Formula & Case & Functional & Remark & CO dissociation barrier from the adsorbed state, with energies and relaxed structures from a machine-learned interatomic potential [eV] & Transition-state energy E$_{TS}$ for dissociative adsorption of CO (ML force field for both relaxation and energies) [eV] & MLIP energy of adjacent coadsorbed CO fragments (MLIP-relaxed structures) [eV] \\
\hline
InTi$_{2}$N MAX phase & (0001) slab & PET-MAD, on structures that it relaxed and DFT didn't & on the Ti side of (0001), next to Ti & 0.97 & -2.13 & -5.12 \\